Computed values

Compound & Space group & Case & Functional & Result & observed \\
\hline
wurtzite CdSe & P63mc & - & r²SCAN & compression modulus 51 GPa & bulk modulus = 55 GPa \\
ZnCd5S6 & Cm & - & PBE & ΔHf -0.66 eV/atom & - \\
MoHfCN & P-6 & 4 GPa & r²SCAN & electronic DOS in a window of about ±0.4 eV centered on the Fermi energy 0.287 states/eV per atom & - \\
TiHfBa2Se6 & Pmm2 & - & PBE & average volume per atom 27.8 Å3/atom & - \\